DFT results

Formula; Case; Functional; Remark; Maximum of the total ionization cross section σ_ion(E) for electron collisions [Å²]; Electron kinetic energy at the ionisation cross-section peak (E_peak) [eV]
gaseous ReCl3; name: rhenium trichloride; binary-encounter-Bethe (BEB) theory on Hartree-Fock orbitals with an ωB97M-V threshold; "not checked against measurements; Hartree-Fock's electronic state may differ from DFT's"; 13.4; 72
gaseous AlI3; name: aluminium triiodide; binary-encounter-Bethe (BEB) theory on Hartree-Fock orbitals with an ωB97M-V threshold; not checked against measurements; 17.9; 54
gaseous RhI; name: rhodium monoiodide; binary-encounter-Bethe (BEB) theory on Hartree-Fock orbitals with an ωB97M-V threshold; "not checked against measurements; its ionization threshold is unsure; Hartree-Fock's electronic state may differ from DFT's"; 11.9; 56
gaseous Ru(CO); name: carbonylruthenium; binary-encounter-Bethe (BEB) theory on Hartree-Fock orbitals with an ωB97M-V threshold; "not checked against measurements; Hartree-Fock's electronic state may differ from DFT's"; 9.38; 78
gaseous AsEt; name: ethylarsenic; binary-encounter-Bethe (BEB) theory on Hartree-Fock orbitals with an ωB97M-V threshold; not checked against measurements; 9.90; 63
gaseous W(CF3)F5; name: pentafluoro(trifluoromethyl)tungsten; binary-encounter-Bethe (BEB) theory on Hartree-Fock orbitals with an ωB97M-V threshold; "not checked against measurements; its ionization threshold is unsure; Hartree-Fock's electronic state may differ from DFT's"; 11.7; 128
gaseous Ru(CO)4(N2); name: tetracarbonyl(dinitrogen)ruthenium; binary-encounter-Bethe (BEB) theory on Hartree-Fock orbitals with an ωB97M-V threshold; "not checked against measurements; Hartree-Fock's electronic state may differ from DFT's"; 17.6; 94
gaseous WOCl4(OH2); name: aquatetrachlorooxotungsten; binary-encounter-Bethe (BEB) theory on Hartree-Fock orbitals with an ωB97M-V threshold; "not checked against measurements; Hartree-Fock's electronic state may differ from DFT's"; 18.6; 78